| Formula | Symmetry | System | Functional | Remark | Phonon thermal conductivity at 200 K [W/m·K] | Phonon thermal conductivity at 400 K [W/m·K] | Phonon thermal conductivity at 600 K [W/m·K] |
|---|---|---|---|---|---|---|---|
| 3C-carborundum | F-43m | substitutional copper impurity at the carbon site (Cu_C), charge +3, Cu relaxed off the site, like an interstitial beside a vacancy, no free-carrier scattering, 1e20 defects/cm³ | PBEsol (partly with r2SCAN force constants) + T-matrix and Boltzmann transport | the same calculation in r2SCAN missed its lab check on dopants that give free carriers; the defect's scattering is probably a little low; may not be converged in the phonon mesh; from a small supercell, whose images affect the defect strongly | 217 | 128 | 93.9 |
| wurtzite AlN | P63mc | Mn on Al's site, charge +2, 2 unpaired electrons, no free-carrier scattering, 1e20 defects/cm³, averaged over directions | r2SCAN + T-matrix and Boltzmann transport | this method missed its lab check on dopants that give free carriers; the defect's scattering is probably a little low; leaves out scattering by the defect's spin or reorientation | 315 | 142 | 95.9 |
| monoclinic gallium sesquioxide | - | substitutional arsenic impurity at the oxygen site (As_O), threefold (two tetrahedral Ga neighbors) O site, charge +1, no free-carrier scattering, 1e20 defects/cm³, averaged over directions | HSE06 (partly with r2SCAN force constants) + T-matrix and Boltzmann transport | the same calculation in r2SCAN missed its lab check on dopants that give free carriers; the defect's scattering is probably a little low | 18.6 | 9.60 | 6.65 |
| ZnInGaO4 | R3m | Mg on In's site, ordered model, charge -1, no free-carrier scattering, 1e20 defects/cm³, averaged over directions | PBEsol (partly with r2SCAN force constants) + T-matrix and Boltzmann transport | the same calculation in r2SCAN missed its lab check on dopants that give free carriers; the defect's scattering is probably a little low; the real, disordered material conducts heat much less well | 35.8 | 15.2 | 9.61 |
| wurtzite GaN | P63mc | As on N's site, neutral, 1e20 defects/cm³, averaged over directions | HSE06 (partly with r2SCAN force constants) + T-matrix and Boltzmann transport | the same calculation in r2SCAN missed its lab check | 187 | 98.5 | 69.4 |
| c-diindium trioxide | - | substitutional copper impurity at the indium site (Cu_In), S6-symmetric In site, charge +2, no free-carrier scattering, 1e20 defects/cm³ | HSE06 (partly with r2SCAN force constants) + T-matrix and Boltzmann transport | the same calculation in r2SCAN missed its lab check on dopants that give free carriers; the defect's scattering is probably a little low | 18.9 | 8.66 | 5.93 |
| C | Fd-3m | Pd on C's site, charge -1, 3 unpaired electrons, no free-carrier scattering, 1e20 defects/cm³ | HSE06 (partly with r2SCAN force constants) + T-matrix and Boltzmann transport | the same calculation in r2SCAN missed its lab check on dopants that give free carriers; leaves out scattering by the defect's spin or reorientation; from a small supercell, whose images affect the defect strongly | 743 | 507 | 451 |
| magnesium monoxide | - | substitutional manganese impurity at the magnesium site (Mn_Mg), charge +2, 3 unpaired electrons, no free-carrier scattering, 1e20 defects/cm³ | r2SCAN + T-matrix and Boltzmann transport | this method missed its lab check on dopants that give free carriers; the defect's scattering is probably a little low; leaves out scattering by the defect's spin or reorientation | 68.3 | 33.4 | 21.8 |
| BN | F-43m | P on N's site, neutral, 1e20 defects/cm³ | PBEsol (partly with r2SCAN force constants) + T-matrix and Boltzmann transport | the same calculation in r2SCAN missed its lab check | 1070 | 402 | 304 |